Simulation summary

formula & space group & system & experiment & method & remark & result \\
\hline
Cs$_2$LiIrC$_6$N$_6$ & Fm$\bar{3}$m, #225 & neutral missing cesium atom (v$_{\mathrm{Cs}}$), 32-atom cell & - & DFT-HSE06 & - & calculated maximum gap around the Fermi energy 6.663 eV; calculated ε(lowest unoccupied) − ε(highest occupied) 0.000 eV; net spin magnetic moment per cell 1 μB; largest local magnetic moment (spin contribution) 0.266 μB \\
ordered GaAs$_{0.5}$P$_{0.5}$ & P3m1, #156 & - & - & DFT-PBEsol & - & cell length a 3.922 Å; c 19.22 Å \\
IGZO & R3m, #160 & - & - & DFT-PBEsol & - & average volume per atom 11.7 Å3/atom \\
ordered Sn$_{0.5}$Ge$_{0.5}$Te & Pmn2$_1$, #31 & - & - & rev-vdW-DF2 & - & density of states within about 0.4 eV of the Fermi energy 0.082 states/eV per atom \\
CoAg$_2$Al$_3$ & P3m1, #156 & - & - & SCAN & - & density of states within about 0.4 eV of the Fermi energy 0.388 states/eV per atom; near-E$_F$ spin polarization -24.88 %; largest local magnetic moment (spin contribution) 1.046 μB \\
Ga$_5$AlP$_6$ & P3m1, #156 & neutral gallium-on-phosphorus antisite defect (Ga$_{\mathrm{P}}$) (site 2 of 6), 36-atom cell & - & r2SCAN+rVV10 & - & calculated maximum gap around the Fermi energy 0.781 eV; calculated ε(lowest unoccupied) − ε(highest occupied) 0.000 eV \\
BiPO4 & Cmcm & (001) surface, 7.2 Å film & - & HSE06@PBE & - & CBM depth below vacuum 2.72 eV \\
InAlPSb(11$\bar{2}$0) slab & R3m, #160 & 8.5 Å film & - & revPBE & - & calculated E$_g$ 0.95 eV \\
WMo$_2$CrN$_4$(11$\bar{2}$0) slab & P$\bar{3}$m1, #164 & 7.0 Å film & - & PET-OMat-S (machine-learned potential) & - & surface energy σ 2.04 J/m^2 \\
SrCdPI & Pmm2, #25 & indium atom occupying a cadmium lattice site (In$_{\mathrm{Cd}}$), 1 in 8 & - & optB88-vdW & doubtful: it includes the strain energy of another functional's geometry & energy of substitution 0.57 eV \\
Al$_7$As$_4$Sb$_3$ & R3m, #160 & neutral missing aluminum atom (v$_{\mathrm{Al}}$) (site 2 of 7), 42-atom cell & - & DFT-HSE06 & doubtful & net spin magnetic moment per cell 0.500 μB; largest local magnetic moment (spin contribution) 0.158 μB \\
ThCr2Si2-type BaRh$_2$As$_2$(101) slab & I4/mmm, #139 & 7.7 Å film & - & DFT-r2SCAN & - & WF 3.77 eV \\
ordered GaTe$_{0.75}$Se$_{0.25}$ & P3m1, #156 & silicon atom occupying a gallium lattice site (Si$_{\mathrm{Ga}}$) (site 4 of 4), 1 in 16 & - & optB88-vdW & - & calculated ε(lowest unoccupied) − ε(highest occupied) 0.000 eV \\
Co$_4$Pd$_3$ & C2/m, #12 & copper atom occupying a palladium lattice site (Cu$_{\mathrm{Pd}}$) (site 2 of 2), 16.7% Cu & - & rVV10 & doubtful: the average over energy may be far from the value at the Fermi level itself, and can even change the other way & density of states within about 0.4 eV of the Fermi energy 1.011 states/eV per atom; near-E$_F$ spin polarization -61.12 % \\
LiFe$_6$Ge$_4$(0001) slab & R$\bar{3}$m, #166 & 19.1 Å film & - & DFT-PBEsol & doubtful & magnetic moment per atom 0.94 μB/atom \\
NiAs-type nickel(II) telluride(11$\bar{2}$0) slab & P6$_3$/mmc, #194 & 6.0 Å film & - & SevenNet-l3i5 (machine-learned potential) & - & surface energy σ 0.45 J/m^2 \\
β-TaNO & - & carbon atom occupying a nitrogen lattice site (C$_{\mathrm{N}}$), 1 in 8 & - & DFT-PBE & - & net spin magnetic moment per cell 0.962 μB; largest local magnetic moment (spin contribution) 0.142 μB \\
ordered NiP$_{0.5}$As$_{0.5}$(010) slab & C2/m, #12 & 5.2 Å film & - & DFT-PBEsol & - & density of states within about 0.2 eV of the Fermi energy 0.689 states/eV per atom \\
B1 zinc oxide(001) slab & - & 4.3 Å film & ZnO (P63mc): electron affinity = 4.2 eV (approximate) & DFT-PBE & - & CBM depth below vacuum 4.49 eV \\
lithium niobate & - & film with its surfaces parallel to the (10$\bar{1}$1) planes, about 9 Å thick, with S for the outermost O & - & optB88-vdW & - & ionisation energy 6.89 eV \\
HfTa$_3$Se$_3$O$_5$ & Pmm2, #25 & - & - & MACE-MPA-0 (machine-learned potential) & - & average volume per atom 16.1 Å3/atom \\
Hf$_3$TaC$_4$ & P4/mmm, #123 & - & - & PET-OMAD-S (machine-learned potential) & - & average volume per atom 11.9 Å3/atom \\
Nb$_2$CN(11$\bar{2}$0) slab & R$\bar{3}$m, #166 & 4.7 Å film & - & DFT-PBEsol & - & average nearest-neighbor distance ⟨d$_{NN}$⟩ 2.133 Å; film thickness measured between the outermost atomic centers 3.167 Å; min. internuclear distance 2.072 Å \\
FeTi$_2$S$_4$ & C2/m, #12 & - & - & DFT (LDA) & - & formation energy from the elements -1.41 eV/atom \\